Calculated properties

1. argutite (GeO<sub>2</sub>), cadmium replacing germanium: DFT (r2SCAN) (remark: the spin is unsure) number of unpaired electrons in the 0 charge state 2, number of unpaired electrons in the -1 charge state 1, number of unpaired electrons in the -2 charge state 0.0, m<sub>loc</sub>(Cd), q = 0, PAW-sphere projection 0.30 μ_B
2. gas-phase abstraction Ru(acac)3 + CH3 → Ru(CH3C(O)CHC(CH2)O)(acac)2 + CH4, acac: acetylacetonate: ωB97M-V//ωB97X-D3(BJ) (remark: this method missed its lab check on transition metals' reaction enthalpies) H(products) − H(reactants) at 298 K -48.1 kJ/mol, ΔG of reaction at 100 °C and 1 bar -44.4 kJ/mol, ΔG of reaction at 200 °C and 1 bar -43.4 kJ/mol, ΔG of reaction at 300 °C and 1 bar -42.3 kJ/mol, ΔG of reaction at 400 °C and 1 bar -41.2 kJ/mol
3. chlorine-terminated silicon (111) with one chlorine atom on each outermost silicon atom, surface Si atom (bonded to Cl and 2 Si, and to O of the adsorbate; 1.8 Å below the adsorbate-free surface's top heavy atom) beside reacted H2O2 (split into H2O (with no bond to the surface) and O (on Si)), coverage 0.87 per nm²: r2SCAN+rVV10 (remark: other products may be lower) bonded Si–Cl distance 2.05 Å, length of the shortest silicon–silicon bond 2.32 Å, maximum Si–Si bond length 2.33 Å, surface–adsorbate Si–O bond length 1.61 Å
4. amorphous oxide with a metal composition of In:Ga:Zn = 10:1:1, O atom (bonded to 3 In and 1 Zn; 4.00 Å from the defect) at an O vacancy holding two H (charge 0; as two H on metals; the missing O was bonded to 3 In and 1 Ga; nearest metals Ga at 1.8 Å, In at 2.3 Å, In at 2.4 Å, In at 2.5 Å and In at 3.6 Å): LAK on r2SCAN geometries (remark: such values missed their lab check; a learned potential made the glass; includes a lasting rearrangement of the glass; the sign means little, as η is near 1) ¹⁷O QCC (C_Q) -1.78 MHz
5. hydroxylated bixbyite Y2O3(111), with 3.1 bridging OH per nm², surface Y atom (bonded to 5 O, and to Cl of the adsorbate; 1.2 Å below the adsorbate-free surface's top heavy atom) beside reacted MoO2Cl2 (split into ClMoO2 (on O and Y) and Cl (on Y)), coverage 0.52 per nm²: r2SCAN ΔSCF on r2SCAN+rVV10 geometries (remark: its lab check passed, but had no case like this; its calibration, in a metal, may not carry over; other products may be lower; less sure for a transition metal in a compound) Y 3d5/2 core ionization energy (relative to the vacuum level of the surface with no adsorbate, calibrated using one experimental peak) 160.07 eV
6. amorphous oxide with a metal composition of In:Ga:Zn = 5:1:6, O atom (neighbours Ga at 1.86 Å (which has 3 O), Zn at 1.96 Å (4 O), Zn at 2.02 Å (5 O), Zn at 2.03 Å (5 O); 2.9 Å from the defect) at an O vacancy (charge 0; the missing O was bonded to 1 In, 1 Ga and 2 Zn; nearest metals Ga at 1.4 Å, Zn at 1.6 Å, Zn at 1.7 Å, In at 2.7 Å and Zn at 3.3 Å): LAK with a full core hole on r2SCAN geometries (remark: such values missed their lab check; a learned potential made the glass) oxygen K-edge absorption threshold shift ΔE relative to the same atom in the absence of the defect -0.50 eV, O K-edge absorption centroid shift relative to the same atom without the defect 0.12 eV
7. amorphous In-Ga-Zn oxide (In:Ga:Zn = 1:1:4), O atom (bonded to 1 In and 3 Zn at 1.93 to 2.12 Å), defect-free, quenched sample 5: DFT (r2SCAN) (remark: such values missed their lab check; a learned potential made the glass) ¹⁷O QCC (C_Q) 3.45 MHz, EFG asymmetry parameter η 0.31
8. amorphous Ga-Zn oxide (Ga:Zn = 5:1), O atom (bonded to 2 Ga and 1 Zn; 2.85 Å from the defect) at an O vacancy holding two H (charge 0; as two H on metals; the missing O was bonded to 3 Ga; nearest metals Ga at 1.7 Å, Ga at 1.9 Å, Ga at 2.0 Å, Ga at 3.2 Å and Zn at 3.2 Å): LAK on r2SCAN geometries (remark: such values missed their lab check; a learned potential made the glass; includes a lasting rearrangement of the glass; the sign means little, as η is near 1) ¹⁷O QCC (C_Q) -4.03 MHz
9. interstitial Sb in amorphous W<sub>4</sub>N, relaxed from the largest voids, mean over sites: PBEsol on r2SCAN geometries (remark: the same calculation in r2SCAN missed its lab check; a learned potential made the glass; single hops understate the barrier to diffusion) min E<sub>m</sub> (single hop) 1.93 eV, solution energy at the transition state of the lowest-barrier hop (bulk Sb reference) 3.53 eV
10. monoclinic HfO<sub>2</sub>(-111) hydroxylated to 2.3 bridged and 2.3 terminal OH groups/nm², C atom (bonded to 4 C; one of 2 alike) of intact adsorbed 2,2,6,6-tetramethyl-3,5-heptanedione (enol), coverage 0.57 per nm²: PBEsol ΔSCF on r2SCAN+rVV10 geometries (remark: not checked against measurements; at best metastable, as a reacted form is lower) core-level C 1s binding-energy shift (relative to C bonded to 4 C in gaseous Hthd, a mean over 2 such atoms) -0.07 eV
11. Al at the Cu(111)/W(110) coincidence interface, one solute atom per 1.11 nm², matched at 10:8 surface cells, rotated by 5.3°, W strained by -0.3% and -2.3%: DFT (r2SCAN) (remark: not checked against measurements; an idealized interface, with no sites tried inside the W; the conductor would break within itself first) energy of segregation to the free tungsten fracture surface from substitutional solution in bulk copper (negative when exothermic) 0.27 eV
12. h-BN-like ZnO with 8.33% Sc and 4.17% compensating vacancies on the cation sublattice, constrained to be planar, stress-free, one quasi-random Zn42Sc4O48 cell: r2SCAN+rVV10 unit-cell edge length a 3.426 Å, lattice constant c 4.460 Å
13. (0001) face of wurtzite-structure ZnO after hydroxylation, carrying 5.6 OH bridges per nm², surface Zn atom (bonded to 3 O, and to N of the adsorbate; 1.1 Å below the adsorbate-free surface's top heavy atom) beside the adsorbed product of the step O-Sn(NMe2)3* + H2O → O-Sn(NMe2)2(OH)* + HNMe2 (earlier: Sn(NMe2)4 binds at O-H and loses NMe2 as HNMe2), coverage 0.92 per nm²: r2SCAN ΔSCF on r2SCAN+rVV10 geometries (remark: its lab check passed, but had no case like this; the slab has an unscreened polarization field; the slab's own field lowers the top's lines by roughly 0.2 eV against the substrate's; its calibration, in a metal, may not carry over; the product may have lower forms) Zn 2p3/2 core ionization energy (relative to the vacuum level of the surface with no adsorbate, calibrated using one experimental peak) 1024.34 eV
14. reaction of H<sub>3</sub>PO<sub>4</sub> with the titanium silicate model compound TiF<sub>3</sub>-OSi(OH)<sub>3</sub> to break the Ti–O bond under aqueous conditions, 3 further explicit waters, etchant at 1 mol/L, a path on which the metal first binds the new group: PBE0-D3(BJ)/SMD//B3LYP-D4 (remark: this method missed its lab check; includes the metal's uptake of water; the metal may hold too few waters; forms with a further bridge, which can be much lower, were left out) free energy of the pre-reaction complex with respect to the isolated reactants at 25 °C -29.1 kJ/mol, free energy of the Ti–O bond-forming transition state TS1 relative to the isolated reactants at 25 °C -9.9 kJ/mol, Gibbs free energy at 25 °C of intermediate Int1 (after the metal binds a new ligand other than water, before bond cleavage) referenced to the infinitely separated reactants -46.5 kJ/mol, ΔG(separated reactants → TS2) at 25 °C (H transfer) -28.6 kJ/mol, Gibbs free energy change at 25 °C from the separated reactants to the second intermediate, with the bond intact and a new non-water ligand on the metal center -28.6 kJ/mol, relative Gibbs energy of TS3 (Ti-O scission, 25 °C, separated reactants = 0) 0.1 kJ/mol
15. the reaction (CH3)3CNH2* → CH3C(CH2)(CH3)NH2* + H* on Ru(0001) precovered with 2.9 tmm per nm², 1.02 nm² cell, tmm: trimethylenemethane: RPBE//rev-vdW-DF2 (remark: it binds differently on the clean surface) TS energy shift, covered minus clean surface, gas-referenced 2.39 eV
16. hydroxylated anatase TiO2(001), with 4.7 terminal OH per nm², N atom (bonded to 3 H, and to Ti of the surface) of intact adsorbed NH3, coverage 0.78 per nm²: r2SCAN on r2SCAN+rVV10 geometries (remark: the real surface's full reconstruction is left out; at best metastable, as a reacted form is lower) ground-state QTAIM charge of N -1.22 e, Bader charge of N with the core hole (hole charge included) -1.27 e, core-hole-induced increase in the adsorbate's Bader electron count (overestimates CT) 0.18
17. Si3N4 on the polar faces of GaN, N atom (bonded to 3 Si at 1.75 to 1.86 Å; 3.3 Å from the defect's centre; 2.8 Å into the amorphous Si3N4 from the interface at the N face (000-1) of GaN) at interstitial H (charge +1; 0.2 Å into the amorphous Si3N4 from the interface at the N face (000-1) of GaN) in a stack: PBEsol ΔSCF on HSE06 geometries (remark: atoms' shifts narrowly missed their lab check; one small model of the interface) N 1s CLS vs. the same atom with the defect absent 0.29 eV, initial-state term of ΔE<sub>B</sub>(N 1s) relative to the same atom in the defect-free model 0.31 eV, final-state contribution to the N 1s core-level shift relative to the same atom without the defect -0.02 eV
18. a shorted capacitor of polar (Pca21) HfO2 (001) between Mo(110) electrodes, 8 cation planes thick, bcc Mo strained to fit the film, abrupt single-domain model, polarization counted from cubic fluorite, with 1 O removed for each outermost cation at its top interface: LDA on r2SCAN+rVV10 geometries (remark: not checked against measurements; an energy is sensitive to the k-mesh) E<sub>up</sub> − E<sub>down</sub> per unit area 0.34 J m-2
19. thermal atomic layer deposition of Ni on Ni(111) with Ni[MeC(NMe)2]2 as precursor and HCOOH as co-reactant, doses: 10 Pa for 2 s then 100 Pa for 10 s, with 5 s purges, Me-amd: N,N'-dimethylacetamidinate: a mean-field microkinetic model on optB88-vdW//rev-vdW-DF2 (worse than guessing on published processes) (remark: this model missed its lab check; the model has no sink for the precursor's carbon, so any that stays limits growth; self-limited growth, with solid C favoured) net Ni growth per cycle at 300 °C 0.46 atoms/nm²
20. V_Al near the interfaces of Si<sub>3</sub>N<sub>4</sub> on polar-terminated Al<sub>0.25</sub>Ga<sub>0.75</sub>N, 3.9 Å into the Al0.25Ga0.75N from interface 2, the N face, (000-1), of Al0.25Ga0.75N against Si3N4, at a site bonded to 4 N: DFT (r2SCAN) (remark: one site in one model; a metastable level in HSE06; the defect moves or rebonds away from this site; the same calculation in HSE06 missed its lab check) E(+3/+2) − E<sub>V</sub>, with E<sub>V</sub> of Al<sub>0.25</sub>Ga<sub>0.75</sub>N 0.51 eV
21. alpha-quartz O<sub>2</sub>Si, complex formed by carbon replacing oxygen and sodium in an interstitial position, charge 0, spin 1/2, about C1 symmetry, nucleus: O with 2 Si at 1.60 Å, 2.79 Å from the atom with the most spin: DD-PBE0 on HSE06 geometries ¹⁷O A<sub>iso</sub> -4.95 MHz, uniaxial hyperfine constant b of the oxygen-17 nucleus (A∥ = a + 2b) -2.89 MHz, ¹⁷O quadrupole coupling constant -5.88 MHz, local spin population from Voronoi analysis 0.016 electrons
22. metal-ferroelectric-metal stack of (111)-oriented Pca2_1 Hf<sub>0.5</sub>Zr<sub>0.5</sub>O<sub>2</sub> and Rh(111) electrodes at zero bias, 6 cation planes thick, ordered alloy, fcc Rh strained to fit the film, abrupt single-domain model, polarization counted from cubic fluorite, with 1 O added for each outermost cation at its top interface, polarized toward the top interface: spin-polarized r2SCAN+rVV10 on geometries relaxed without spin (remark: not checked against measurements; includes any change in the interface's reconstruction) uncorrected ΔE<sub>ox</sub> (stoichiometric → oxidised interface, vs. O<sub>2</sub> at 0 K) -1.96 eV per O added
23. gaseous Cd2(C7H14NS2)4 (C7H14NS2 has SMILES CC(C)N(C(=S)[S-])C(C)C), from the crystal with space group P21/c, 2 formula units per primitive cell: rev-vdW-DF2 permanent dipole moment 0.00 D, harmonic frequency of the softest vibrational mode 7 1/cm, average Cd–S bond length 2.647 Å
24. In/Gd co-substituted AlN in the layered hexagonal phase, kept flat, with cation-site fractions of 8.33% and 8.33%, respectively, stress-free, one quasi-random Al40In4Gd4N48 cell: r2SCAN+rVV10 (remark: not checked against measurements) unit-cell edge length a 3.383 Å, lattice constant c 4.360 Å
25. cubic Al<sub>3</sub>InP<sub>4</sub> (P-43m), sodium replacing aluminum, an ordered alloy: hybrid DFT (HSE06) distance between Na and its nearest neighbor Al in the +4 charge state 2.59 Å, distance of the Na atom from the lattice site, charge +4 2.51 Å, distance between Na and its nearest neighbor P in the +1 charge state 2.73 Å, distance of the Na atom from the lattice site, charge +1 0.22 Å, distance between Na and its nearest neighbor P in the 0 charge state 2.65 Å, distance of the Na atom from the lattice site, charge 0 0.21 Å
26. N<sub>2</sub>H<sub>4</sub> on the (211) surface of iridium precovered with 12.8 fluorine atoms per nm², 1.09 nm² cell: rev-vdW-DF2 (remark: the layer rearranges into a higher form than its reference, and a lower one may exist) shortest N-Ir distance (adsorbate N, surface Ir) 2.15 Å, longest nitrogen-hydrogen bond length in the adsorbate 1.04 Å, intramolecular N–N bond length of the adsorbed species 1.47 Å
27. cubic AsGa, complex formed by silicon replacing arsenic and silicon replacing arsenic, in its lowest form at each charge: hybrid DFT (HSE06) hydrostatic strain-induced shift in formation energy for charge state q = -1 at ΔV/V = -1.5%, with E<sub>F</sub> at the valence band maximum -10 meV, hydrostatic strain-induced shift in formation energy for charge state q = -1 at ΔV/V = +1.5%, with E<sub>F</sub> at the valence band maximum 7 meV, strain-induced change in formation energy of the defect in charge state -1 with the Fermi level at the valence band maximum, most favourable orientation, (001) biaxial strain of -2% -184 meV, strain-induced change in formation energy of the defect in charge state -1 with the Fermi level at the valence band maximum, most favourable orientation, (001) biaxial strain of +2% -179 meV, strain-induced shift in formation energy for the lowest-energy defect orientation, uniaxial stress along [110], -1% strain, q = -1, E<sub>F</sub> = E<sub>VBM</sub> -120 meV, strain-induced shift in formation energy for the lowest-energy defect orientation, uniaxial stress along [110], +1% strain, q = -1, E<sub>F</sub> = E<sub>VBM</sub> -48 meV
28. Mo(110) slab with a p(2×1) array of O adatoms in threefold-coordinated hollows (½ monolayer), C atom (in C3H8N; bonded to 2 H, N and C) of reacted Hf(NEtMe)4 (split into C9H24HfN3 (on Mo and O) and C3H8N (on Mo)), coverage 0.55 per nm²: r2SCAN+rVV10 (remark: other products may be lower) bonded C–H distance 1.10 Å, bonded C–N distance 1.48 Å, length of the C–C bond 1.52 Å, height above the topmost non-hydrogen atom of the adsorbate-free surface 1.7 Å
29. gaseous ZrCl4(PH3), name: tetrachloro(phosphine)zirconium: binary-encounter-Bethe (BEB) theory on G0W0 levels//ωB97X-D3(BJ) (remark: not checked against measurements) total electron-impact ionization cross section at 12 eV 0.316 Å², total electron-impact ionization cross section at 15 eV 3.41 Å², total electron-impact ionization cross section at 20 eV 9.28 Å², total electron-impact ionization cross section at 30 eV 16.7 Å², total electron-impact ionization cross section at 50 eV 22.1 Å², total electron-impact ionization cross section at 70 eV 22.8 Å²
30. acetic acid adsorbed on AlN(10-10), with one NH2 on each top Al and one H on each top N, coverage 1.08 per nm², intact: HSE06-D3//r2SCAN+rVV10 (remark: not checked against measurements; at best metastable, as a reacted form is lower in r2SCAN+rVV10) energy of adsorption, negative when adsorption is favorable -0.66 eV
31. clean amorphous Al<sub>2</sub>O<sub>3</sub> surface, surface Al atom (bonded to 3 O, and to 2 O of the adsorbate; 0.5 Å below the adsorbate-free surface's top heavy atom) beside reacted acetylacetone (enol) (split into C5H7O2 (on Al) and H (on O)), coverage 0.90 per nm²: r2SCAN ΔSCF on r2SCAN+rVV10 geometries (remark: one small patch, and a learned potential made the glass; other products may be lower) Al 2p3/2 BE shift from the substrate signal -0.02 eV, Al 2p3/2 BE shift from the substrate line (initial-state part only) -0.17 eV, final-state contribution to the Al 2p3/2 core-level shift relative to the substrate peak 0.15 eV
32. TiSi<sub>2</sub>O<sub>6</sub> with an amorphous structure, one CH4 molecule, at one cell's lowest site, centred 3.24 Å from the nearest atom of the undisturbed glass, closest contact H to O 2.45 Å: rev-vdW-DF2 on r2SCAN+rVV10 geometries (remark: not checked against measurements; a learned potential made the glass) incorporation energy relative to the isolated gas species (negative if bound) -0.31 eV